Calculated properties

Within r2SCAN+rVV10, a free-standing (101) slab of polar orthorhombic (Pca21) ZrO$_{2}$ with 4 cation layers (c as the polar axis, uptake of 3 H$_{2}$O per surface plus transfer of 1 H⁺ from the positive to the negative surface, cell area 37 Å²) (remark: not checked against measurements) is found to have a ⟨d(M–OH)⟩ for μ_2-OH on the P+ face of 2.29 angstrom, a mean atoms-in-molecules (AIM) charge of OH shared by 2 cations on the positively poled face of -0.71 e, a ⟨d(M–OH)⟩ for μ_3-OH on the P+ face of 2.30 angstrom, a mean atoms-in-molecules (AIM) charge of OH shared by 3 cations on the positively poled face of -0.70 e, an average M–H$_{2}$O bond length for H$_{2}$O attached to 1 metal center at the P+ surface of 2.29 angstrom and a mean Bader charge of H$_{2}$O ligands bound to 1 cation on the face at the positive end of the polarization of -0.01 e.
an isolated slab with 5 metal-atom layers built from bulk P21/c Hf$_{0.5}$Zr$_{0.5}$O$_{2}$ in the (111) orientation (4 H$_{2}$O adsorbed on each side of the slab per 49 Å² cell, alternating Hf and Zr cation planes) was studied in r2SCAN+rVV10 (remark: not checked against measurements; sensitive to the arrangement of H), where its avg. bond length of OH bound to 2 cations (lower-E$_{vac}$ face) equals 2.15 angstrom, its avg. Bader charge of 2-fold cation-coordinated OH on the slab face with lower E$_{vac}$ equals -0.69 e, its mean bond length of H$_{2}$O with 1 nearest-neighbour cation at the face of lower vacuum energy equals 2.36 angstrom and its average H$_{2}$O Bader charge on the termination with the lower vacuum level (species bound to 1 cation) equals 0.01 e.
a free-standing (010) slab of polar orthorhombic (Pca21) HfO$_{2}$ with 6 cation layers (c-axis polarization, 1 HF added to each side of the slab, in-plane cell area 26 Å²) was studied in r2SCAN+rVV10 (remark: not checked against measurements), where its average M–OH bond length for surface OH coordinated to 2 cations equals 2.09 angstrom and its average net charge from Bader analysis of surface OH attached to 2 metal centers equals -0.64 e.
Within r2SCAN+rVV10, a free-standing (01-11) film of 6 cation layers cut from hexagonal (P-3m1) La2O3 (indexed on a 3.9 × 3.9 × 6.1 Å cell, 2×1 cell, with 5 H2O taken up on each face per 55 Å² cell) (remark: not checked against measurements) is found to have an average M–OH bond length for surface OH coordinated to 2 cations of 2.55 angstrom, an average net charge from Bader analysis of surface OH attached to 2 metal centers of -0.73 e, an average M–OH bond length for surface OH coordinated to 3 cations of 2.46 angstrom, an average net charge from Bader analysis of surface OH attached to 3 metal centers of -0.73 e, an average M–OH bond length for surface OH coordinated to 5 cations of 2.74 angstrom and an average net charge from Bader analysis of surface OH attached to 5 metal centers of -0.76 e.